Simulation summary

compound  case  theory  remark  internuclear distance of the aluminum-hydrogen bond [Å]  shortest Al-N bond distance [Å]  longest Al–N bond [Å]
bare, unpassivated (10-10) AlN  surface Al atom (bonded to H and 3 N; 0.1 Å above the adsorbate-free surface's top heavy atom; one of 2 alike) beside reacted trisilylamine (split into H7NSi3 (on N) and 2 × H (on Al)), coverage 1.08 per nm²  r²SCAN+rVV10  other products may be lower  1.60  1.88  1.99